Formula; Theory; Valence band discontinuity ΔEv (positive if higher in CaF₂) [eV]; Conduction band discontinuity ΔEc (positive if higher in CaF₂) [eV]
fluorite CaF₂(111)/palmierite-type Sr₃V₂O₈(0001) heterojunction, coincidence cell 2; r²SCAN+rVV10 with HSE06 band edges; -2.95; 1.31